DFT results

## fcc Cu Σ27(115)[11̄0] symmetric tilt grain boundary with a solute Ti atom, most stable site, one solute atom per 1.00 nm²
r2SCAN results
smallest Ti-Cu spacing around the Ti solute: 2.55 Å
q_Bader of the Ti solute: 1.41 e
atomic volume of the Ti solute (Voronoi): 13.2 Å^3

## SiO₂ (amorphous, 4.1 surface OH per nm²), C atom (in C8H11O2Si; bonded to 3 H and O; one of 2 alike) of the adsorbed product of the step O-H* + SiPh(OMe)3 → O-SiPh(OMe)2* + MeOH, coverage 0.69 per nm²
HSE06 ΔSCF on r²SCAN+rVV10 geometries results
remark: its lab check passed, but had no case like this; one small patch, and a learned potential made the glass; the surface is metastable, as it has a lower form; the product may have lower forms
E_B(C 1s) (adsorbate-free surface E_vac = 0, calibrated to one experimental line): 292.46 eV

## monoclinic (P21/c) HfO2 with Sc on 6.25% of the cation sites and compensating vacancies on 1.56% of the O sites, clamped to the polar phase's (001) plane at -1% biaxial strain, in its own lowest orientation, one quasi-random Hf30Sc2O63 cell
PBEsol results
remark: not checked against measurements
mean static relative permittivity at constant strain: 17.5
out-of-plane static permittivity at fixed strain, long axis along the film normal and twofold axis in plane: 15.2
tr(ε_∞)/3: 4.95
smallest principal static relative permittivity, strain-clamped: 14.8
intermediate principal static dielectric constant at constant strain: 18.5
highest principal static relative permittivity at constant strain: 19.3

## H at the Al/TiN coincidence phase boundary with (111) planes facing each other and Ti-terminated TiN, one solute atom per 0.90 nm², matched at 13:12 surface cells, rotated by 16.1°, TiN strained by -1.7% and -1.7%
r2SCAN results
remark: not checked against measurements; an idealized interface, with no sites tried inside the TiN; the fracture surfaces are metastable; the conductor would break within itself first
free-surface segregation energy from an interstitial site in bulk Al (negative if bound), solute on the TiN fracture surface: -2.14 eV

## antipolar orthorhombic (Pbca) ZrO2 with Sr on 3.12% of the cation sites and compensating vacancies on 1.56% of the O sites, clamped to the polar phase's (001) plane at +1% biaxial strain, in its own lowest orientation, one quasi-random Zr31SrO63 cell
r²SCAN+rVV10 results
remark: not checked against measurements
theoretical band gap (counting any defect levels): 4.27 eV

## butanal adsorbed on bare Co(0001), coverage 1.19 per nm², intact
r²SCAN+rVV10 results
remark: this method missed its lab check
adsorbate binding energy E_b (more negative = stronger binding): -1.35 eV

## interstitial H near the interface of Si4O5N2 on Si(001), 0.5 Å into the amorphous Si4O5N2 from interface 1, bonded to 1 Si at charge +1, bonded to 1 Si at charge -1, Fermi level at the VBM of Si, against H2 molecules
HSE06 results
remark: one site in one model; includes a wider rearrangement of the stack; not checked against measurements
formation energy of the defect with charge q = +1: -0.15 eV

## interstitial O₂ in amorphous In-Zn-O (In:Zn = 1:1), at a site beside a void where it rests at charge 0 as a triplet O2 molecule, with O bonded to In at 2.39 Å, and O bonded to In at 2.64 Å
HISS results
remark: a learned potential made the glass; not checked against measurements, and a related check on crystals missed; one site in one model
effective correlation energy U_eff: 0.23 eV